| formula | symmetry | case | theory | remark | initial-state Si 2p core-level shift (CLS) in binding energy vs. pristine bulk, mean over 5 atoms 2.3 Å from the defect centre [eV] | ΔEB(Si 2p) w.r.t. perfect bulk (initial-state approx., 1 atom, 2.4 Å from defect center) [eV] | ΔEB(Si 2p) w.r.t. perfect bulk (initial-state approx., 1 atom, 3.3 Å from defect center) [eV] | initial-state Si 2p core-level shift (CLS) in binding energy vs. pristine bulk, mean over 3 atoms 3.4 Å from the defect centre [eV] | initial-state Si 2p core-level shift (CLS) in binding energy vs. pristine bulk, mean over 2 atoms 3.7 Å from the defect centre [eV] | initial-state Si 2p core-level shift (CLS) in binding energy vs. pristine bulk, mean over 2 atoms 3.8 Å from the defect centre [eV] |
|---|---|---|---|---|---|---|---|---|---|---|
| diamond cubic Si | Fd-3m | interstitial Ni, charge 0 | DFT-r2SCAN | such values missed their lab check; one k-point can split like atoms by about 0.3 eV; the frozen core may make Si's shifts 10 to 20% too large | 0.06 | 0.04 | 0.05 | 0.00 | -0.03 | -0.02 |